r²SCAN run on NbMoMn4 (space group F-43m) finished: 400–700 nm absorption cross section per volume of a sphere in water in the small-particle limit = 9.8 μm²/μm³, 700–1350 nm absorption cross section per volume of a sphere in water in the small-particle limit = 3.3 μm²/μm³
r²SCAN+rVV10 run on KCeSiS4 (space group P21/m) finished: average electron effective mass = 23.00 mₑ
r²SCAN run on Ba2SrWO6 (space group I4/m) finished: conduction-band density-of-states effective mass = 1.6 mₑ, CB effective density of states at room temperature = 4.9e+19 per cm³, energy difference between the first and second conduction bands = 0.84 eV, valence-band hole effective mass = 5.2 mₑ, m_dh* = 14 mₑ, N_V (300 K) = 1.3e+21 per cm³
r²SCAN run on Ba2Ag6Zn3 (space group P-62m) finished: colour parameter L* = 86, CIELAB a* (+ red, − green) = 1, CIELAB yellow-blue coordinate b* = 1, chroma (C*_ab) = 2